compound  symmetry  case  functional  remark  result
the product complex of the gas-phase reaction MoOCl4 + Si(OCH3)(OSiH3)3 → MoO(OSi(OSiH3)3)Cl3 + CH3Cl  -  singlet; second reactant: a molecular model of a methoxy group; surface modeled: silica  ωB97X-D3(BJ)  -  r_C–Cl (bond formed during the reaction) 1.78 Å; Mayer bond order of the C–Cl bond formed in the reaction 0.94
Al(CH3)3Cl* on Al-terminated Al3Ta(110)  -  -  rev-vdW-DF2  -  shortest adsorbate-to-substrate Cl–Al bond distance 2.32 Å; r_max(Al–C), adsorbate-internal bonds 2.02 Å; intra-adsorbate Al–Cl bond length 2.46 Å
t-phase ZrO2 (P42/nmc) with 3.12% Be (cation-site basis) and 1.56% compensating O vacancies (O-site basis)  -  clamped to the polar phase's (111) plane at 0% biaxial strain, in its own lowest orientation, one quasi-random Zr31BeO63 cell  r²SCAN+rVV10  -  average dynamical charge of Be, Born (transverse) 2.04 e; average dynamical charge of Zr, Born (transverse) 5.39 e; average dynamical charge of O, Born (transverse) -2.68 e
gas-phase dissociation Ta(NtBu)Br2 → TaBr2 + NtBu  -  -  PBE0-D3(BJ)//ωB97X-D3(BJ)  not checked against measurements; a ground state's spin is unsure  energy required to break the bond at T = 0 K 6.07 eV
splitting of surface-bound C2H2 into 2 surface-bound CH fragments on rhodium(111) with a pre-existing iodine coverage of 4.0 atoms per nm²  -  1.01 nm² cell  RPBE//rev-vdW-DF2  any barrier to entering the layer is left out; only an estimate, as no saddle converged  transition-state energy referenced to the vapor-phase reactant -0.81 eV
pristine W(110)  -  reaction Si2Cl6 → Si2Cl5* + Cl*, 1.13 nm² cell, gas at 10 Pa  transition-state theory on r²SCAN+rVV10  this method missed its lab check on sticking probabilities; a lower, reacted state exists; with estimated vibrations  log10 of the net turnover frequency in s⁻¹ at 150 °C, neglecting competing reactions 4.2; log10 of the net turnover frequency in s⁻¹ at 250 °C, neglecting competing reactions 4.1; log10 of the net turnover frequency in s⁻¹ at 350 °C, neglecting competing reactions 3.9; log10 of the net turnover frequency in s⁻¹ at 450 °C, neglecting competing reactions 3.5
Si2N2O  Cmc21  O on N's site next to a vacancy of N, charge -1, spin 1/2, about C1 symmetry, nucleus: N with 3 Si at 1.71 to 1.80 Å, 3.77 Å from the atom with the most spin  HSE06  -  p contribution to the site's PAW-sphere spin magnetisation 0.023 electrons
gaseous (3-dimethylaminopropyl)dimethylindium (InMe2(dmp))  -  C atom (bonded to 3 H and N; one of 2 alike), isolated molecule  HSE06 ΔSCF on r²SCAN+rVV10 geometries  its lab check passed, but lacked some of these elements  C 1s binding energy (referenced to the vacuum level, calibrated to one measured line) 291.66 eV; C 1s core-level shift with respect to C bound to 4 H atoms in gaseous CH4 0.81 eV